Simulation summary

formula  symmetry  system  theory  result
Zr2Ta3C5  R-3m  -3.6% biaxial strain in the (0001) plane  DFT (PBE)  DOS near EF (about ±0.2 eV) 0.263 states/eV per atom
rock salt LaS  -  +2% (001) biaxial strain  PBE+D3(BJ)  DOS near EF (about ±0.2 eV) 0.576 states/eV per atom; Fermi-surface average of vF 6.907 10⁵ m/s; strain energy 13.60 meV/atom; half-trace of the in-plane stress tensor (compression negative) 4.152 GPa
rhombohedral VNbCN  R3m, no. 160  -  PBE+D2  DOS near EF (about ±0.2 eV) 0.435 states/eV per atom; Fermi-surface average of vF 4.500 10⁵ m/s
trigonal BaSiCO  P3m1, no. 156  -  DFT (PBEsol)  DOS near EF (about ±0.2 eV) 0.873 states/eV per atom
tetragonal GaSb  P4/mmm, no. 123  external pressure of 1.5 GPa  r2SCAN meta-GGA  DOS near EF (about ±0.2 eV) 0.431 states/eV per atom
Ta3W4Ag  Pm  -0.5% uniaxial strain along [010]  DFT (PBE)  DOS near EF (about ±0.2 eV) 0.724 states/eV per atom; strain energy 0.317 meV/atom; σ (uniaxial, tension positive) -1.040 GPa
orthorhombic Ti3Co2NiSi3  Amm2, no. 38  biaxially strained by +2.25% in the (001) plane, cell otherwise fixed  r2SCAN meta-GGA  DOS near EF (about ±0.2 eV) 0.683 states/eV per atom
CuAu2In3  P3m1  -  DFT (PBE)  DOS near EF (about ±0.2 eV) 0.376 states/eV per atom